Calculated properties

According to DFT (r2SCAN), BAs [F-43m] (in tension along [110], other stresses relaxed) has a shortest B-As distance (among the unstrained crystal's neighbours, at the highest stress) of 2.05 Å and a longest B-As distance (among the unstrained crystal's neighbours, at the highest stress) of 2.37 Å. According to DFT (r2SCAN), a periodically ordered alloy containing 1 B_Ga per 8 Ga lattice sites in gallium arsenide (GaAs) [F4̄3m] (cell formula Ga₇BAs₈, SG F4̄3m, charge 0, tensile axis [111], other σ_ij = 0) has a shortest B-As distance (among the unstrained crystal's neighbours, at the highest stress) of 2.17 Å, a longest B-As distance (among the unstrained crystal's neighbours, at the highest stress) of 2.62 Å, a shortest Ga-As distance (among the unstrained crystal's neighbours, at the highest stress) of 2.43 Å and a longest Ga-As distance (among the unstrained crystal's neighbours, at the highest stress) of 2.65 Å.